Computed values

ωB97M-V/SMD//B3LYP-D4 predicts that the aqueous cleavage of the Ge-O bond of Ge(OH)3-OGe(OH)3 (a cluster model of GeO2) by H2SO4 (3 further explicit waters, etchant at 1 mol/L, its parts already together, associative path) (remark: this method missed its lab check; the change with temperature is unreliable) has a Gibbs energy barrier at 80 °C (largest rise from the reactants or any minimum reached first) of 47.1 kJ/mol, a log10 of the Eyring rate per bond in s⁻¹ (80 °C, 1 mol/L of preassociated etchant) of 5.9, a Gibbs energy barrier at 160 °C (largest rise from the reactants or any minimum reached first) of 66.1 kJ/mol and a log10 of the Eyring rate per bond in s⁻¹ (160 °C, 1 mol/L of preassociated etchant) of 5.0. ωB97M-V/SMD//B3LYP-D4 predicts that the aqueous cleavage of the Si-O bond of Si(CH3)3-OSiH3 (a cluster model of a low-k organosilicate) by water (helped by HF) (3 further explicit waters, etchant at 1 mol/L, direct path with no adduct) (remark: this method missed its lab check; the change with temperature is unreliable) has a Gibbs energy barrier at 80 °C (largest rise from the reactants or any minimum reached first) of 118.9 kJ/mol and a log10 of the Eyring rate per bond in s⁻¹ (80 °C, 1 mol/L of etchant) of -4.7. ωB97M-V/SMD//B3LYP-D4 gives H3O⁺-mediated Ga–N bond hydrolysis in Ga(OH)2(H2O)–NH2 (GaN cluster model) in aqueous solution (3 additional explicit water molecules, 1 M etchant, hydrolysis) (remark: this method missed its lab check; the change with temperature is unreliable; the metal has fewer neighbors than in many solids, so may react far more easily than its film; the metal may hold too few waters; ωB97M-V's barriers on metals are below measured ones) a Gibbs energy barrier at 80 °C (largest rise from the reactants or any minimum reached first) of 51.7 kJ/mol, a log10 of the Eyring rate per bond in s⁻¹ (80 °C, 1 mol/L of etchant) of 5.2, a Gibbs energy barrier at 160 °C (largest rise from the reactants or any minimum reached first) of 68.0 kJ/mol and a log10 of the Eyring rate per bond in s⁻¹ (160 °C, 1 mol/L of etchant) of 4.7. ωB97M-V/SMD//B3LYP-D4 gives the rupture of the silicon–silicon bond in a Si(SiH3)2(OH)-SiH3 cluster representing silicon by two molecules of HF in aqueous medium (1 M pre-complexed etchant, +3 explicit H2O, associative route) (remark: this method missed its lab check; the change with temperature is unreliable) a Gibbs energy barrier at 80 °C (largest rise from the reactants or any minimum reached first) of 114.8 kJ/mol and a log10 of the Eyring rate per bond in s⁻¹ (80 °C, 1 mol/L of preassociated etchant) of -4.1. ωB97M-V/SMD//B3LYP-D4 predicts that aqueous-phase germanium–oxygen bond cleavage by HCl in germanium modeled as the GeH2(GeH3)–OH cluster (1 M pre-complexed etchant, +3 explicit H2O, associative route) (remark: this method missed its lab check; the change with temperature is unreliable) has a Gibbs energy barrier at 80 °C (largest rise from the reactants or any minimum reached first) of 33.3 kJ/mol and a log10 of the Eyring rate per bond in s⁻¹ (80 °C, 1 mol/L of preassociated etchant) of 7.9. ωB97M-V/SMD//B3LYP-D4 gives the aqueous cleavage of the Si-Si bond of SiH2(OH)-SiH2PH2 (a cluster model of phosphorus-doped silicon) by HF2⁻ (associative pathway, 3 additional explicit waters, etchant concentration 1 mol/L) (remark: this method missed its lab check; the change with temperature is unreliable) a Gibbs energy barrier at 80 °C (largest rise from the reactants or any minimum reached first) of 77.5 kJ/mol and a log10 of the Eyring rate per bond in s⁻¹ (80 °C, 1 mol/L of etchant) of 1.4. ωB97M-V/SMD//B3LYP-D4 predicts that the aqueous cleavage of the Zr-O bond of Zr(OH)2F-OZr(OH)3 (a cluster model of ZrO2) by OH⁻ (3 further explicit waters, etchant at 1 mol/L, hydrolysis) (remark: this method missed its lab check; the change with temperature is unreliable; the metal has fewer neighbors than in many solids, so may react far more easily than its film; the metal may hold too few waters; ωB97M-V's barriers on metals are below measured ones; forms with a further bridge, which can be much lower, were left out) has a Gibbs energy barrier at 80 °C (largest rise from the reactants or any minimum reached first) of 57.5 kJ/mol and a log10 of the Eyring rate per bond in s⁻¹ (80 °C, 1 mol/L of etchant) of 4.4. ωB97M-V/SMD//B3LYP-D4 gives the reaction of aqueous HF with Ge(SiH3)2F-H (a cluster model of SiGe) that breaks the Ge-H bond (associative pathway, 3 additional explicit waters, etchant concentration 1 mol/L) (remark: this method missed its lab check; the change with temperature is unreliable; ωB97M-V's barriers for Ge and SiGe are far above those from measured etch rates) a Gibbs energy barrier at 80 °C (largest rise from the reactants or any minimum reached first) of 131.8 kJ/mol and a log10 of the Eyring rate per bond in s⁻¹ (80 °C, 1 mol/L of etchant) of -6.6. ωB97M-V/SMD//B3LYP-D4 gives the reaction of H2O2 with TaO(OH)2–OTaO(OH)2 (model compound for Ta2O5) in water that cleaves the Ta–O linkage but not the reagent's O–O bond (3 additional explicit H₂O, etchant at 1 mol L⁻¹, path starting with binding of the new group at the metal center) (remark: this method missed its lab check; the change with temperature is unreliable; the metal has fewer neighbors than in many solids, so may react far more easily than its film; the metal may hold too few waters; ωB97M-V's barriers on metals are below measured ones; forms with a further bridge, which can be much lower, were left out) a Gibbs energy barrier at 80 °C (largest rise from the reactants or any minimum reached first) of 62.1 kJ/mol and a log10 of the Eyring rate per bond in s⁻¹ (80 °C, 1 mol/L of etchant) of 3.7. ωB97M-V/SMD//B3LYP-D4 gives the wet chemical oxidation of the Si-Si bond of Si(OH)2F-SiH3 (Si cluster model) with aqueous H2O2 (3 additional explicit water molecules, 1 M etchant, stepwise oxidation) (remark: this method missed its lab check; the change with temperature is unreliable) a Gibbs energy barrier at 80 °C (largest rise from the reactants or any minimum reached first) of 93.4 kJ/mol and a log10 of the Eyring rate per bond in s⁻¹ (80 °C, 1 mol/L of etchant) of -1.0. ωB97M-V/SMD//B3LYP-D4 gives the aqueous Si(OH)3-NHCH3 + F⁻ reaction (Si–N cleavage, SiCN cluster model) (associative pathway, 3 additional explicit waters, etchant concentration 1 mol/L) (remark: this method missed its lab check; the change with temperature is unreliable; ωB97M-V's Si-N barriers are far below those from measured etch rates) a Gibbs energy barrier at 80 °C (largest rise from the reactants or any minimum reached first) of 53.9 kJ/mol and a log10 of the Eyring rate per bond in s⁻¹ (80 °C, 1 mol/L of etchant) of 4.9. ωB97M-V/SMD//B3LYP-D4 predicts that the aqueous cleavage of the Si-O bond of SiF-O at a corner of the cage Si4O6, whose other corners bear H (a cluster model of SiO2) by OH⁻ (associative pathway, 3 additional explicit waters, etchant concentration 1 mol/L) (remark: this method missed its lab check; the change with temperature is unreliable) has a Gibbs energy barrier at 80 °C (largest rise from the reactants or any minimum reached first) of 48.8 kJ/mol and a log10 of the Eyring rate per bond in s⁻¹ (80 °C, 1 mol/L of etchant) of 5.7.